DFT results

Formula, Space group, Theory, Result
Zr3NiRhIrAl3, "P-6, hexagonal", r2SCAN, "5d orbital population per Ir atom (occupied states) 8.0; iridium 5d band centre (filled states only, Fermi level at zero) -3.33 eV; 3p orbital population per Al atom (occupied states) 2.3; aluminum 3p band centre (filled states only, Fermi level at zero) -3.04 eV"
KEuVSe4, "P2_1/m, monoclinic", HSE06, calculated band gap Eg 1.10 eV
Y2Pt3ZnGe4, "P-4m2, tetragonal", r2SCAN, mean imaginary part of the interband dielectric function from 800 to 2500 nm 28
Y6Cu5Al, Cmmm, r2SCAN, formation energy from the elements -0.25 eV/atom